palladium diffusion along the Σ5 (310)[001] symmetric tilt grain boundary in fcc copper by PBEsol (remark: the same calculation in r2SCAN missed its lab check) -> E_m of the Pd–vacancy complex on Cu sites, ∥ [001] 1.00 eV, E_m of the Pd–vacancy complex on Cu sites, ∥ [1-30] 1.20 eV, E_m of the Pd interstitial/interstitialcy along [001] 1.17 eV, E_m of the Pd interstitial/interstitialcy along [1-30] 1.29 eV